crystal & functional & C-H distance in the transition state (breaking bond) [Å] & magnitude of the transition state's imaginary frequency (rigid slab) [cm-1] & net Bader charge on the adsorbate in the transition state [e] & zero-point correction to the forward barrier [eV] \\
\hline
the reaction CH2CHCHCH2* → CH2CHCHCH* + H* on Ru(0001) & rev-vdW-DF2 & 1.56 & 826 & -0.51 & -0.10 \\